r2SCAN+rVV10 predicts that the band of the Si-O stretch of OH bonded to Hf and Si (mixed with the Hf-O stretch of O bonded to Hf and La; one mode per cell) at the reacting site after the step La-O-H* + HfCl4 → La-O-HfCl3* + HCl (earlier: LaCp3 binds at O-H and loses Cp as CpH, then H2O replaces the grafted group's Cp with OH, releasing CpH (twice)) on α-cristobalite SiO2(101) with 4.9 single silanols per nm² (1.6 nm² cell) (remark: such values missed their lab check in r2SCAN+rVV10; the product may have lower forms) has a harmonic frequency of 832 cm^-1.